According to r²SCAN, an In atom (neighbours O at 2.12, 2.18, 2.19, 2.28 and 2.50 Å; H at 1.83 Å; nearest metal Ga at 2.92 Å; 1.83 Å from the defect) at interstitial H (charge -1; as H on metal; nearest metals In at 1.8 Å, Zn at 2.0 Å, Zn at 2.4 Å, Zn at 2.5 Å and In at 3.2 Å) in amorphous InGaZnO4 of low density (5.24 g/cm³) (remark: such values missed their lab check, which had only other elements; a learned potential made the glass; usually not the lowest form at this charge) has a quadrupole coupling C_Q of ¹¹⁵In of -253 MHz and a field-gradient asymmetry η of 0.41.
According to r2SCAN ΔSCF, an O atom (neighbours Zn at 1.87 Å (which has 3 O), Ga at 1.87 Å (5 O), In at 2.08 Å (5 O); 2.66 Å from the defect) at an O vacancy holding one H (charge +1; as H on metal; the missing O was bonded to 3 In and 1 Zn; nearest metals Zn at 2.0 Å, In at 2.2 Å, In at 2.5 Å, In at 2.5 Å and In at 3.6 Å) in amorphous In-Ga-Zn oxide (In:Ga:Zn = 3:1:2) (remark: not checked against measurements; a learned potential made the glass; without the cell's charged background, about 0.2 eV higher per unit of positive charge) has a core-level O 1s binding-energy shift (relative to its element's mean in the defect-free film) of 0.07 eV.
At the transition-state theory on ωB97M-V//r2SCAN+rVV10 level, tetrakis(dimethylamido)hafnium adsorbed on a full inhibitor layer of 1,2,4-triazole (bound by triazole + OH* → C2H2N3* + H2O; 3.4 per nm²) on amorphous SiO2 with 4.1 OH per nm² (1.45 nm² cell, gas at 10 Pa) (remark: not checked against measurements; one patch of a glass that a learned potential made; the slab has a lower form; with estimated vibrations) shows a log10 of the equilibrium fractional coverage by the intact molecule, ignoring reactions (250 °C) of -6.9.
According to harmonic transition-state theory on optB88-vdW//rev-vdW-DF2, the Si-transfer step from adsorbed SiSiSi to the Ru(10-15) surface, SiSiSi* → Si<sub>2</sub>* + Si* (remark: the same calculation in rev-vdW-DF2 missed its lab check on barriers; an adsorbate's atoms are at most weakly bonded to each other; the barrier may be too low, as DFT didn't follow the whole path) has a log10 of the forward rate constant in s⁻¹ (200 °C) of 3.1, a log10 of the forward rate constant in s⁻¹ (300 °C) of 4.8, a log10 of the forward rate constant in s⁻¹ (400 °C) of 5.9 and a log10 of the backward rate constant in s⁻¹ (300 °C, per site at unit coverages) of 2.8.
According to PBEsol ΔSCF on r2SCAN+rVV10 geometries, a Br atom (bonded to Hf, and to Hf of the surface) of intact adsorbed HfBr4 on amorphous HfO2 with 6.7 OH per nm² (coverage 0.84 per nm²) (remark: not checked against measurements; one small patch, and a learned potential made the glass) has a core-level Br 3d5/2 binding-energy shift (relative to Br bonded to Hf in gaseous HfBr4) of -2.87 eV.
At the GGA-PBEsol level, diffusion of interstitial Ta in diamond cubic Si (path: the lowest for long-range travel, charge +1) (remark: the same calculation in r2SCAN missed its lab check) shows a migration volume (positive if pressure raises the barrier) of 12.8 Å³, a slope of the migration barrier with tensile biaxial strain in the (001) plane (minimum over orientations) of -94 meV/%, a slope of the migration barrier with tensile biaxial strain in the (001) plane (maximum over orientations) of -83 meV/%, a slope of the migration barrier with tensile strain under uniaxial stress along [110] (minimum over orientations) of -82 meV/% and a slope of the migration barrier with tensile strain under uniaxial stress along [110] (maximum over orientations) of -5 meV/%.